r²SCAN gives perovskite CaH₃Pd [Pm3̄m] an unscreened free-electron (Drude) plasma energy of 5.76 eV, a lowest plasmon frequency of 11.35 eV, a Q_LSP (−ε′/ε″) at 633 nm of 1.8, a solar energy absorption of an opaque layer of 35 %, a fraction of daylight transmitted by a 10-nm-thick film of 74 % and an interband ε_2 averaged over 800–2500 nm of 8.2. r²SCAN predicts that O₂PTi₃ [P3̄m1] has a shear modulus G of 79.2 GPa, a modulus of elasticity in tension of 205 GPa, a transverse contraction ratio of 0.29, a crystallographic density D_x of 4.91 g cm⁻³, a bulk modulus under hydrostatic loading of 163 GPa and an elastic anisotropy (universal index) of 1.1. r2SCAN+U gives CoW3(PO4)6 [R3] a hole eff. mass (ab plane) of 14 m₀ and a c-axis hole effective mass of 11 m₀. HSE06 predicts that Cu2Mg(PO4)2 [C2] has a computed VBM–CBM gap of 3.78 eV.